First-principles data

Compound  Symmetry  Theory  Remark  Theoretical band gap [eV]
PbGeAs2  P-4m2, tetragonal  vdW-DF  doubtful: it relaxed to a cell whose proportions differ from the given one's by over 8%  0.00
Sr3TaN3  Cmcm, orthorhombic  BLYP  -  1.05